Simulation summary

## BaFe$_2$O$_6$Ti (space group C2/m, monoclinic)
r2SCAN+U results
atomic volume: 12.9 Å3/atom

## O$_3$ScY (space group R3c, rhombohedral)
diffusion Monte Carlo on cohesion (with LDA's fixed nodes) results
DMC atomization energy per atom: 7.20 eV per atom

## AlSi$_6$ (space group Imma, orthorhombic)
r²SCAN results
E$_f$: 0.04 eV per atom

## Cu$_2$Ge$_2$O$_5$ (space group P2/m, monoclinic)
r²SCAN results
E$_f$: -1.33 eV per atom

## SrMgFe2 (space group I4/mmm)
r²SCAN results
maximum atomic magnetic moment μ$_{max}$: 3.13 μB
μ_0M_s: 0.76 T
magnitude of the spin polarisation P at the Fermi energy: 15 %
energy advantage of parallel spin alignment over the best alternative arrangement: 18 meV per magnetic atom

## As$_3$Co$_2$Cu$_3$Ni (space group P4/nmm, tetragonal)
r2SCAN+rVV10 results
atomic volume: 12.9 Å3/atom

## O$_7$Tc$_2$Y$_2$ (space group Fd$\bar{3}$m, cubic)
HSE06 results
maximum atomic magnetic moment μ$_{max}$: 1.75 μB
μ_0M_s: 0.00 T
energy advantage of parallel spin alignment over the best alternative arrangement: -32 meV per magnetic atom

## cubic ordered In₀.₇₅Al₀.₂₅Bi (space group P4̄3m, #215)
PBEsol results
atomic volume: 36.4 Å3/atom

## CCaN$_2$Zr$_2$ (space group P$\bar{3}$m1, trigonal)
r²SCAN results
E$_f$: -1.49 eV per atom

## BaNi2TiO6 (space group Cmc21)
r2SCAN+U results
magnetic moment: 0.00 μB/atom

## Cu$_3$O$_{12}$PrScTc$_3$ (space group R$\bar{3}$, rhombohedral)
r2SCAN+U+rVV10 results
E$_f$: -2.03 eV per atom

## HRu$_3$ (space group P6$_3$22, hexagonal)
r²SCAN results
E$_f$: 0.08 eV per atom

## Cd$_3$Cr$_8$NiS$_{16}$(100) slab (space group Cc, monoclinic)
r²SCAN results
remark: may be polar
surface energy γ: 0.92 J m⁻²

## Nb$_2$O$_7$Rh (space group Pnna, orthorhombic)
r2SCAN+rVV10 results
remark: the magnetic order is undecided
maximum atomic magnetic moment μ$_{max}$: 0.46 μB
μ_0M_s: 0.10 T
magnitude of the spin polarisation P at the Fermi energy: 98 %
energy advantage of parallel spin alignment over the best alternative arrangement: 1 meV per magnetic atom

## In$_3$O$_6$W (space group P2/m, monoclinic)
r²SCAN results
atomic volume: 16.1 Å3/atom

## LiNiO$_2$ (space group I4$_1$/amd, tetragonal), transition: Néel
HSE06 fit to orders results
θ$_{CW}$ (HSE06, fit to magnetic configurations): -1 K
lab value: LiNiO2 (R-3m): Curie-Weiss temperature 30 K (slightly Ni-rich Li1-zNi1+zO2, z about 0.027; fit 50 K to room temperature, magnetic susceptibility)

## AlC$_2$Nb$_4$ (space group Cmcm, orthorhombic)
r2SCAN+DMFT at 600 K with a fixed double counting results
DMFT magnetic-ion character of the band-edge states (lesser of the two edge values, 0 if there is no gap or a broad band defines it): 0.00 %

## AsCaNa (space group F$\bar{4}$3m, cubic)
HSE06 results
theoretical band gap: 2.28 eV

## Bi$_4$O$_7$ (space group P$\bar{1}$, triclinic)
r²SCAN results
volumetric mass density: 9.14 g/cm^3
signed distance to the hull of all other phases (positive above): -14 meV/atom
cohesive energy of the solid: 3.80 eV per atom

## Mg$_2$MoSe$_3$ (space group P1, triclinic)
r2SCAN+rVV10 results
atomic volume: 20.4 Å3/atom

## F$_{19}$Ta$_5$ (space group P3, trigonal), spin polarization neglected
r2SCAN+U+rVV10 results
E$_f$: -3.16 eV per atom

## Ga$_2$O (space group Pc, monoclinic)
r²SCAN results
magnetic moment: 0.00 μB/atom

## Co$_2$CrSi$_2$V (space group Pmc2$_1$, orthorhombic)
r²SCAN results
G: 126 GPa
Young modulus: 305 GPa

## AsFeNTh (space group P4/nmm, tetragonal)
r²SCAN results
atomic volume: 18.1 Å3/atom